formula, space group, functional, result
tetragonal Ag4 F6 Ni1, "P4/mnc, #128", DFT-HSE06, sizes of the largest moments within atomic spheres (Ni) 1.74 μB
monoclinic Ag4 O3, "C2/c, #15", DFT-HSE06, sizes of the largest moments within atomic spheres (Ag) 0.37 μB; sizes of the largest moments within atomic spheres (O) 0.34 μB
Li8Mn2Fe2O11, P1, DFT-HSE06, sizes of the largest moments within atomic spheres (Fe) 3.99 μB; sizes of the largest moments within atomic spheres (Mn) 2.68 μB; sizes of the largest moments within atomic spheres (O) 0.20 μB
monoclinic Fe1 O6 W1 Zn2, "P21/c, #14", DFT-HSE06, sizes of the largest moments within atomic spheres (Fe) 3.40 μB
monoclinic Br2 I4 Nb1 Tl2, "C2/m, #12", DFT-HSE06, sizes of the largest moments within atomic spheres (Nb) 0.67 μB
C6H10CuN8O6, P-1, DFT-HSE06, sizes of the largest moments within atomic spheres (Cu) 0.70 μB
monoclinic Mn3 Na1 O12 V4, "C2/m, #12", DFT-HSE06, sizes of the largest moments within atomic spheres (Mn) 3.69 μB; sizes of the largest moments within atomic spheres (V) 1.19 μB
tetragonal Cl4 Fe1 Rb2, "I4/mmm, #139", DFT-HSE06, sizes of the largest moments within atomic spheres (Fe) 3.59 μB